Computed values

rev-vdW-DF2 predicts that ordered PbSn3Se3.5S0.5 (No. 8) ((010) in-plane biaxial strain of +2%) has a volume of 27.8 Å³/atom.
PBEsol predicts that Ta3Ni4 (No. 139) ((110) in-plane biaxial strain of +1.6%) has a volume of 13.8 Å³/atom.